- KTaO3 (Pm-3m, #221), cubic perovskite structure, stretched along [100] with the remaining stresses relaxed to zero: r²SCAN (remark: past the first instability in r2SCAN) Ta-O bond length (most elongated bond of this type) under a tensile strain of 1% 2.015 Å, Ta-O bond length (most elongated bond of this type) under a tensile strain of 2.5% 2.045 Å, Ta-O bond length (most elongated bond of this type) under a tensile strain of 5% 2.095 Å, Ta-O bond length (most elongated bond of this type) under a tensile strain of 7.5% 2.145 Å, Ta-O bond length (most elongated bond of this type) under a tensile strain of 10% 2.195 Å, Ta-O bond length (most elongated bond of this type) under a tensile strain of 12.5% 2.245 Å